Simulation summary

compound & system & method & enthalpy of mixing from the two-dimensional end members Ge2AsP and Si2AsP of the same structure type [meV per atom] \\
\hline
Si4Ge2As3P3 & sheet & DFT (PBE) & 10.07 \\
SiGe5As3P3 & sheet & DFT (PBE) & 5.299 \\